Simulation summary

formula & system & theory & remark & result \\
\hline
free-standing (111) slab of polar orthorhombic (Pca21) Hf0.5Zr0.5O2 with 3 cation layers & polar axis c, Hf and Zr in alternate planes, with 1 × (OH⁻ added on the positive face and H⁺ added on the negative face) per 45 Å² cell & one-shot HSE06 on r2SCAN+rVV10 orbitals and geometries & not checked against measurements; sensitive to the arrangement of H; the k-mesh can miss a band edge & IP of the P+ surface 7.34 eV; ionization potential of the negatively polarized surface 6.91 eV; depth of the conduction band minimum below the vacuum level of the positive polar face 1.89 eV; E_ea (negatively polarised face) 1.46 eV; calculated band gap E_g (counting any surface states) 5.45 eV \\
isolated slab with 6 metal-atom layers built from bulk P21/c HfO2 in the (100) orientation & bare & HSE06 on r2SCAN+rVV10 geometries & this method missed its lab check; the k-mesh can miss a band edge & ionisation energy from the bulk band edge (mean of both faces) 8.68 eV \\
a free-standing (111) film of 5 cation layers cut from monoclinic (P21/c) ZrO2 & with 2 H2O taken up on each face per 49 Å² cell & one-shot HSE06 on r2SCAN+rVV10 orbitals and geometries & not checked against measurements; sensitive to the arrangement of H; the k-mesh can miss a band edge & two-surface average ionization energy (IE) 7.57 eV; electron affinity referenced to the mean vacuum level of the two surfaces 2.11 eV; calculated band gap E_g (counting any surface states) 5.46 eV \\